Q: What does PBEsol give for a neutral V<sub>C</sub> center in Ge<sub>7</sub>C (C2/m) (C-rich environment, 32 atoms per supercell)?
A: The defect formation enthalpy ΔH<sub>f</sub> is -1.15 eV.